Relaxed structures from a DFT study of interstitial F at the Ga core of the 30° Shockley partial in GaAs (F-43m)

They can include metastable forms and reference structures, such as a clean host or a free molecule. Learned potentials proposed many of the starting structures, and made any amorphous part.

The defect in the dipole's cell (As288FGa288, net moment 1 μB), relaxed in r2SCAN:
577
Lattice="21.4436 -19.6645 0.9696 20.3312 19.6645 -0.8532 0 0 16.0337" pbc="T T T"
As 12.495 9.401 -0.357
Ga 28.726 10.234 -0.286
As 17.194 6.128 -0.185
Ga 19.512 6.941 -0.15
Ga 26.455 6.947 -0.196
As 19.49 9.395 -0.164
As 26.428 9.395 -0.205
Ga 14.828 10.213 -0.236
Ga 21.806 10.212 -0.155
As 14.854 12.677 -0.21
As 21.911 2.851 -0.069
Ga 17.25 3.675 -0.119
Ga 24.212 3.672 -0.089
As 24.152 6.124 -0.149
As 21.811 12.666 -0.121
Ga 17.187 13.487 -0.134
Ga 24.123 13.489 -0.146
As 17.25 15.943 -0.052
As 24.156 15.942 -0.072
Ga 22.028 0.399 0.047
Ga 19.583 16.779 -0.021
As 12.9 -0.436 0.099
Ga 15.16 0.396 0.051
Ga 12.953 -2.89 0.276
Ga 26.845 -2.866 0.254
As 29.294 -6.944 0.408
As 31.645 -3.586 0.414
Ga 10.727 -6.253 0.474
Ga 31.622 -6.074 0.502
As 10.718 -3.847 0.479
As 8.397 -6.998 0.6
Ga 6.126 -2.872 0.732
Ga 34.014 -2.815 0.874
As 6.21 -0.408 0.898
Ga 3.956 0.424 0.962
As 41.207 -0.421 1.093
Ga 38.918 0.414 1.147
As 4.227 2.876 1.207
Ga 6.591 3.671 1.277
As 34.259 -0.398 1.361
As 6.641 6.134 1.373
Ga 34.486 3.749 1.512
As 34.533 6.19 1.539
Ga 8.986 6.919 1.554
Ga 11.328 10.246 1.619
As 11.415 2.794 1.683
As 32.191 3.011 1.704
As 13.686 6.121 1.721
Ga 29.9 7.018 1.685
As 29.89 9.451 1.7
Ga 13.727 3.659 1.793
As 27.621 6.136 1.796
Ga 16.012 6.938 1.802
As 16 9.397 1.781
As 22.96 9.39 1.845
Ga 18.325 10.211 1.837
Ga 25.269 10.208 1.808
As 25.263 12.656 1.841
As 9.51 -0.609 1.931
As 18.43 2.854 1.909
As 25.383 2.857 1.917
Ga 20.74 3.67 1.922
Ga 27.68 3.68 1.856
As 20.678 6.123 1.863
Ga 22.989 6.938 1.855
As 18.342 12.668 1.872
Ga 20.662 13.489 1.893
As 30.066 -0.401 1.979
Ga 25.498 0.405 2.033
As 20.714 15.944 1.974
Ga 23.033 16.779 1.957
As 16.272 -0.416 2.101
As 23.208 -0.423 2.059
Ga 11.694 0.364 2.077
Ga 18.569 0.405 2.064
As 18.723 -16.788 2.202
Ga 21.041 -15.959 2.173
As 21.04 -3.687 2.191
Ga 16.398 -2.866 2.212
Ga 23.349 -2.874 2.197
As 21.108 -13.504 2.251
Ga 16.502 -12.663 2.312
Ga 23.431 -12.688 2.263
As 16.505 -10.215 2.334
As 23.451 -10.231 2.291
Ga 18.814 -9.403 2.291
Ga 25.777 -9.42 2.336
As 18.789 -6.952 2.272
As 25.767 -6.962 2.31
Ga 14.152 -6.144 2.347
Ga 21.1 -6.139 2.259
As 14.104 -3.693 2.291
As 28.051 -3.683 2.292
Ga 30.365 -2.815 2.332
Ga 32.219 0.648 2.324
Ga 28.091 -6.141 2.382
As 30.451 -10.266 2.486
Ga 11.876 -9.424 2.465
As 11.86 -6.987 2.49
As 32.795 -6.939 2.54
Ga 9.546 -2.96 2.459
Ga 7.235 -6.191 2.622
As 7.25 -3.755 2.688
Ga 35.14 -6.166 2.761
As 35.202 -3.711 2.847
Ga 37.557 -2.897 2.939
Ga 7.524 0.395 2.891
As 2.842 -0.421 2.966
Ga 0.562 0.419 3.021
As 37.839 -0.448 3.162
Ga 35.576 0.355 3.287
As 7.781 2.833 3.288
As 35.63 2.85 3.458
Ga 10.157 3.579 3.604
As 10.162 6.067 3.595
Ga 33.381 7.001 3.556
As 12.495 9.399 3.65
Ga 31.088 3.867 3.7
As 31.05 6.277 3.686
Ga 12.489 6.922 3.697
Ga 28.733 10.237 3.724
As 14.924 2.845 3.84
As 28.849 2.868 3.849
As 17.187 6.122 3.824
Ga 26.46 6.952 3.803
As 19.487 9.393 3.845
As 26.431 9.402 3.801
Ga 14.828 10.205 3.776
As 14.855 12.666 3.804
As 21.917 2.854 3.936
Ga 17.244 3.667 3.891
Ga 24.217 3.674 3.912
As 24.156 6.127 3.858
Ga 19.507 6.938 3.858
Ga 21.804 10.212 3.852
As 21.814 12.668 3.887
Ga 17.185 13.478 3.882
Ga 24.128 13.491 3.861
As 24.172 15.947 3.939
Ga 28.927 0.389 3.992
As 17.245 15.934 3.972
Ga 19.574 16.771 3.996
As 19.765 -0.418 4.064
As 26.642 -0.419 4.065
Ga 15.062 0.397 4.086
Ga 22.056 0.403 4.052
As 22.187 -16.783 4.169
Ga 17.586 -15.958 4.229
Ga 24.52 -15.957 4.183
As 17.576 -3.689 4.212
As 24.532 -3.693 4.223
Ga 19.876 -2.869 4.185
As 12.749 -0.438 4.178
As 17.647 -13.501 4.296
As 24.588 -13.5 4.27
Ga 19.958 -12.681 4.264
Ga 26.923 -12.692 4.334
As 19.97 -10.226 4.291
Ga 15.352 -9.403 4.348
Ga 22.287 -9.411 4.291
As 15.329 -6.958 4.334
As 22.269 -6.957 4.271
Ga 17.632 -6.139 4.278
Ga 24.588 -6.147 4.297
Ga 12.937 -2.884 4.296
Ga 26.846 -2.865 4.257
As 13.052 -10.232 4.434
As 26.953 -10.227 4.354
As 29.3 -6.938 4.411
As 31.662 -3.584 4.404
Ga 29.287 -9.414 4.461
Ga 10.682 -6.148 4.497
Ga 31.629 -6.071 4.503
As 10.645 -3.689 4.513
As 8.387 -6.987 4.61
Ga 6.16 -2.902 4.735
Ga 34.046 -2.851 4.845
Ga 32.261 0.661 4.829
As 6.341 -0.438 4.883
Ga 4.044 0.416 4.968
As 41.193 -0.43 5.13
Ga 38.925 0.417 5.195
As 4.239 2.875 5.211
As 34.38 -0.433 5.271
Ga 6.593 3.68 5.276
As 6.643 6.141 5.377
Ga 34.521 3.765 5.469
As 34.543 6.2 5.536
As 32.24 2.981 5.638
Ga 8.987 6.922 5.559
Ga 11.328 10.245 5.625
As 11.379 2.778 5.705
As 13.675 6.105 5.732
Ga 29.896 7.024 5.706
As 29.89 9.453 5.718
Ga 13.717 3.638 5.808
Ga 27.667 3.692 5.824
As 27.616 6.145 5.803
Ga 16.006 6.927 5.814
As 15.997 9.387 5.793
Ga 18.323 10.203 5.848
Ga 25.267 10.204 5.815
As 18.436 2.855 5.913
As 25.377 2.859 5.925
Ga 20.742 3.673 5.925
As 20.678 6.124 5.869
Ga 22.988 6.94 5.859
As 22.958 9.39 5.852
As 18.342 12.66 5.884
As 25.258 12.651 5.853
Ga 20.662 13.484 5.902
As 30.261 -0.344 5.971
Ga 18.595 0.406 6.042
As 20.713 15.94 5.984
Ga 23.03 16.779 5.962
As 16.312 -0.425 6.058
As 23.211 -0.42 6.081
Ga 25.502 0.407 6.054
As 18.733 -16.784 6.214
Ga 21.047 -15.953 6.187
As 21.046 -3.686 6.203
Ga 16.414 -2.875 6.208
Ga 23.355 -2.871 6.207
Ga 11.619 0.369 6.238
As 21.11 -13.498 6.261
Ga 16.514 -12.658 6.312
Ga 23.431 -12.677 6.273
As 16.51 -10.212 6.343
As 23.455 -10.221 6.299
Ga 18.819 -9.401 6.3
Ga 25.781 -9.41 6.346
As 18.794 -6.951 6.284
As 25.778 -6.949 6.317
Ga 14.166 -6.16 6.343
Ga 21.104 -6.138 6.269
As 14.124 -3.712 6.278
As 28.076 -3.662 6.291
Ga 30.396 -2.783 6.315
Ga 11.882 -9.443 6.442
As 11.874 -7.011 6.442
Ga 28.106 -6.126 6.385
As 30.45 -10.263 6.492
As 32.792 -6.941 6.546
Ga 7.23 -6.208 6.639
Ga 9.529 -3.012 6.62
As 7.226 -3.772 6.724
Ga 35.136 -6.17 6.77
As 35.192 -3.71 6.856
As 2.846 -0.419 6.947
Ga 37.542 -2.89 6.953
Ga 0.569 0.421 7.019
Ga 7.337 0.424 6.974
As 9.512 -0.619 7.246
As 37.761 -0.43 7.184
Ga 35.499 0.45 7.251
As 7.754 2.847 7.3
As 35.627 2.903 7.454
Ga 10.149 3.591 7.628
Ga 31.073 3.773 7.633
As 10.153 6.075 7.604
Ga 33.382 7.004 7.554
As 31.071 6.21 7.678
Ga 12.487 6.923 7.707
As 12.493 9.399 7.657
Ga 28.722 10.232 7.735
As 14.947 2.847 7.846
As 28.818 2.896 7.846
As 17.195 6.129 7.834
Ga 26.449 6.95 7.809
As 26.425 9.396 7.81
Ga 14.828 10.206 7.785
As 14.853 12.67 7.813
Ga 29.01 0.453 7.925
As 21.908 2.853 7.943
Ga 17.258 3.677 7.897
Ga 24.206 3.677 7.914
As 24.147 6.128 7.866
Ga 19.513 6.94 7.867
As 19.488 9.393 7.856
Ga 21.804 10.208 7.862
As 21.807 12.661 7.899
Ga 17.185 13.482 7.889
Ga 24.118 13.479 7.873
As 24.14 15.932 7.949
As 17.244 15.941 7.979
Ga 19.577 16.775 8.006
As 12.966 -0.462 8.13
As 19.737 -0.417 8.076
As 26.717 -0.41 8.056
Ga 15.212 0.407 8.06
Ga 22.03 0.401 8.058
As 22.192 -16.782 8.179
Ga 24.524 -15.955 8.191
Ga 17.605 -15.948 8.238
As 17.57 -3.688 8.223
As 24.548 -3.682 8.23
Ga 19.871 -2.868 8.193
As 17.649 -13.494 8.305
As 24.588 -13.499 8.275
Ga 19.962 -12.676 8.274
Ga 26.924 -12.696 8.344
As 19.975 -10.222 8.301
Ga 22.292 -9.406 8.301
As 15.322 -6.961 8.346
As 22.277 -6.951 8.28
Ga 17.627 -6.14 8.287
Ga 24.597 -6.139 8.305
Ga 12.99 -2.922 8.295
Ga 26.869 -2.862 8.257
As 13.038 -10.221 8.443
As 26.951 -10.231 8.364
Ga 15.346 -9.408 8.356
As 29.293 -6.942 8.42
As 31.637 -3.603 8.408
Ga 29.284 -9.419 8.47
Ga 10.735 -6.304 8.486
Ga 31.623 -6.092 8.514
As 10.758 -3.897 8.491
As 8.394 -7.003 8.619
Ga 6.106 -2.901 8.749
Ga 33.998 -2.892 8.846
As 6.142 -0.43 8.91
Ga 3.905 0.439 9
As 41.192 -0.424 9.136
As 34.278 -0.428 9.206
Ga 38.909 0.417 9.198
As 4.221 2.883 9.229
Ga 6.588 3.677 9.3
As 6.638 6.138 9.393
Ga 34.548 3.779 9.488
As 34.536 6.209 9.544
Ga 32.205 0.67 9.609
Ga 8.983 6.922 9.573
Ga 11.327 10.239 9.636
As 11.428 2.805 9.694
As 32.224 3.05 9.666
As 13.689 6.125 9.737
Ga 29.901 7.009 9.691
As 29.892 9.442 9.716
As 9.585 -0.627 9.791
Ga 13.744 3.667 9.811
Ga 27.645 3.704 9.844
As 27.614 6.151 9.807
Ga 16.016 6.941 9.822
As 16 9.399 9.803
Ga 25.271 10.207 9.826
As 18.435 2.855 9.925
As 25.365 2.859 9.924
Ga 20.743 3.672 9.937
As 20.68 6.124 9.88
Ga 22.989 6.941 9.872
As 22.962 9.392 9.863
Ga 18.325 10.21 9.857
As 18.34 12.667 9.893
As 25.267 12.656 9.858
Ga 20.661 13.486 9.914
As 30.122 -0.412 10.029
Ga 25.501 0.408 10.026
As 20.708 15.941 9.997
Ga 23.026 16.774 9.98
As 16.3 -0.42 10.11
As 23.211 -0.421 10.066
Ga 11.775 0.387 10.066
Ga 18.588 0.406 10.076
As 18.731 -16.785 10.227
Ga 21.049 -15.954 10.198
As 21.046 -3.686 10.208
Ga 16.415 -2.872 10.226
Ga 23.356 -2.872 10.211
As 21.109 -13.499 10.271
Ga 16.515 -12.658 10.324
Ga 23.431 -12.682 10.284
As 23.453 -10.224 10.31
Ga 18.818 -9.402 10.308
As 18.794 -6.951 10.291
As 25.774 -6.953 10.328
Ga 21.104 -6.138 10.276
As 14.127 -3.711 10.31
As 28.067 -3.672 10.308
As 16.508 -10.213 10.351
Ga 25.779 -9.413 10.356
Ga 14.164 -6.161 10.361
Ga 28.102 -6.138 10.4
Ga 9.566 -3.015 10.428
Ga 30.406 -2.865 10.363
As 30.448 -10.265 10.502
Ga 11.882 -9.445 10.478
As 11.873 -7.011 10.503
As 32.79 -6.947 10.557
Ga 7.24 -6.195 10.641
As 7.255 -3.754 10.699
Ga 35.13 -6.163 10.776
Ga 7.5 0.4 10.799
As 35.175 -3.698 10.864
Ga 37.529 -2.889 10.955
As 2.813 -0.426 10.997
Ga 0.537 0.42 11.056
As 37.704 -0.424 11.17
Ga 35.433 0.455 11.274
As 7.804 2.821 11.29
As 35.613 2.907 11.479
Ga 10.18 3.586 11.628
As 10.165 6.072 11.607
Ga 33.383 6.99 11.578
Ga 31.021 3.822 11.685
As 31.055 6.241 11.682
Ga 12.493 6.925 11.716
As 12.495 9.402 11.668
Ga 28.736 10.234 11.741
As 17.192 6.126 11.842
Ga 26.458 6.955 11.824
As 26.433 9.403 11.82
Ga 14.826 10.216 11.794
As 14.846 12.682 11.823
As 14.934 2.852 11.857
As 28.787 2.895 11.853
Ga 17.253 3.671 11.909
Ga 24.212 3.677 11.93
As 24.156 6.128 11.875
Ga 19.511 6.939 11.877
As 19.491 9.394 11.863
Ga 21.807 10.212 11.871
As 21.818 12.668 11.905
Ga 17.179 13.49 11.897
Ga 24.133 13.491 11.88
Ga 28.886 0.45 11.978
As 21.915 2.853 11.953
As 17.23 15.948 11.986
As 24.181 15.946 11.95
Ga 19.562 16.776 12.012
As 19.763 -0.418 12.083
As 26.63 -0.424 12.056
Ga 15.09 0.404 12.08
Ga 22.054 0.403 12.064
As 22.183 -16.784 12.195
Ga 17.599 -15.95 12.25
Ga 24.518 -15.956 12.21
As 17.577 -3.69 12.234
As 24.533 -3.691 12.24
Ga 19.876 -2.869 12.202
As 12.791 -0.441 12.152
As 17.641 -13.495 12.318
As 24.585 -13.5 12.29
Ga 19.956 -12.679 12.284
As 19.969 -10.223 12.311
Ga 22.286 -9.41 12.31
As 22.269 -6.955 12.29
Ga 17.631 -6.141 12.296
Ga 24.588 -6.146 12.316
Ga 12.947 -2.891 12.3
Ga 26.851 -2.873 12.275
Ga 26.92 -12.695 12.357
As 26.949 -10.231 12.373
Ga 15.349 -9.41 12.367
As 15.327 -6.963 12.357
As 29.292 -6.947 12.433
As 31.648 -3.617 12.442
As 13.047 -10.241 12.457
Ga 29.283 -9.422 12.481
Ga 10.688 -6.155 12.493
Ga 31.624 -6.103 12.53
As 10.656 -3.696 12.496
As 8.391 -6.989 12.628
Ga 6.17 -2.895 12.751
As 6.38 -0.433 12.85
Ga 34.008 -2.85 12.869
Ga 4.071 0.412 12.956
As 41.132 -0.423 13.144
As 34.235 -0.402 13.233
Ga 38.843 0.417 13.213
As 4.249 2.869 13.225
Ga 6.607 3.662 13.295
As 6.649 6.128 13.389
Ga 34.506 3.772 13.518
As 32.188 3.063 13.635
As 34.531 6.206 13.568
Ga 8.991 6.918 13.578
Ga 11.328 10.244 13.647
As 11.401 2.798 13.711
As 13.684 6.117 13.749
Ga 29.907 7 13.727
As 29.893 9.438 13.729
Ga 13.727 3.653 13.827
As 27.616 6.146 13.822
Ga 16.011 6.937 13.83
As 16 9.396 13.807
Ga 25.27 10.206 13.836
Ga 32.147 0.668 13.875
As 18.436 2.855 13.933
As 25.369 2.855 13.942
Ga 20.744 3.671 13.946
Ga 27.654 3.696 13.884
As 20.681 6.123 13.887
Ga 22.991 6.939 13.88
As 22.962 9.39 13.871
Ga 18.325 10.211 13.862
As 18.344 12.668 13.894
As 25.264 12.654 13.87
Ga 20.665 13.49 13.916
As 30.022 -0.438 13.955
As 20.72 15.945 13.992
Ga 23.04 16.783 13.974
As 16.295 -0.419 14.082
As 23.199 -0.423 14.09
Ga 11.601 0.372 14.147
Ga 18.584 0.405 14.062
Ga 25.489 0.403 14.067
As 18.711 -16.787 14.242
Ga 21.034 -15.957 14.209
As 21.04 -3.687 14.222
Ga 16.402 -2.87 14.224
Ga 23.349 -2.874 14.225
As 21.101 -13.502 14.281
Ga 16.506 -12.658 14.34
Ga 23.424 -12.683 14.293
As 23.448 -10.228 14.318
Ga 18.814 -9.402 14.32
As 18.788 -6.951 14.305
As 25.766 -6.962 14.337
Ga 21.099 -6.139 14.288
As 14.111 -3.702 14.302
As 28.047 -3.689 14.32
As 16.504 -10.212 14.365
Ga 25.775 -9.42 14.366
Ga 14.157 -6.152 14.361
Ga 28.091 -6.148 14.411
Ga 30.372 -2.856 14.363
As 30.451 -10.267 14.51
Ga 11.877 -9.434 14.464
As 11.863 -6.996 14.463
As 32.79 -6.942 14.573
Ga 9.535 -2.966 14.584
Ga 7.235 -6.193 14.657
As 7.24 -3.759 14.737
Ga 35.127 -6.144 14.79
As 35.169 -3.679 14.888
As 2.867 -0.416 14.94
Ga 37.525 -2.875 14.97
Ga 0.578 0.418 15.011
Ga 7.41 0.406 14.952
As 9.578 -0.601 15.055
As 37.671 -0.414 15.201
As 7.769 2.837 15.316
Ga 35.361 0.42 15.35
As 35.579 2.884 15.499
Ga 10.156 3.582 15.642
As 10.159 6.069 15.62
Ga 33.369 7.005 15.597
F 32.321 0.699 15.689
Ga 31.083 3.759 15.725
As 31.062 6.203 15.712
Ga 12.488 6.925 15.724
As 14.941 2.844 15.865
As 28.821 2.871 15.869
Ga 28.948 0.417 15.982
As 19.729 -0.416 16.097
As 26.66 -0.418 16.079
As 22.194 -16.786 16.191
Ga 24.529 -15.962 16.206
As 17.558 -3.683 16.242
As 24.531 -3.693 16.249
Ga 19.862 -2.867 16.211
Ga 17.561 -15.961 16.262
As 17.635 -13.504 16.328
As 24.591 -13.505 16.289
Ga 19.949 -12.685 16.293
As 19.968 -10.229 16.319
Ga 22.284 -9.413 16.319
As 22.268 -6.959 16.298
Ga 17.618 -6.135 16.306
Ga 24.587 -6.148 16.325
Ga 26.928 -12.704 16.357
As 26.953 -10.237 16.379
Ga 15.339 -9.402 16.378
As 15.312 -6.953 16.366
As 13.031 -10.215 16.467
Ga 29.286 -9.42 16.488
